Simulation summary

crystal, functional, remark, result
Cmc21 Zn2PN3(100) on Pmc21 AlGaN2(100) [wurtzite (11-20)], r2SCAN+rVV10, -, interfacial work of separation 4.05 J/m²; shortest interatomic distance across the interface 1.94 Å; interface dipole potential step ΔV -0.62 eV
CoIr/a-SiO2, r2SCAN with HSE06 band edges, a learned potential made the glass; doubtful, Schottky barrier Φp 4.458 eV